Computed values

We ran DFT-r2SCAN on Mg2Cd2SeTe3 in Amm2, no. 38 and found that its ε(0) is 8.8. When LaZnPO in R-3m, no. 166 is calculated with r2SCAN+D3(BJ), the ε(0) is 18.9.